Formula & System & Functional & Remark & Net Mo growth per cycle (100 °C) [atoms/nm²] & Net Mo growth per cycle (200 °C) [atoms/nm²] \\
\hline
thermal ALD of Mo on Mo(110) from MoHCp(CO)3, then N2O & doses: 10 Pa for 2 s then 100 Pa for 10 s, with 5 s purges & a mean-field microkinetic model on rev-vdW-DF2 (worse than guessing on published processes) & this model missed its lab check; the model has no sink for the precursor's carbon, so any that stays limits growth; saturation is unsure, as dense layers rebuild the surface; no growth of Mo, with solid MoO2 favoured; that may be false, as this functional puts deposition too far uphill & 0.00 & 0.00 \\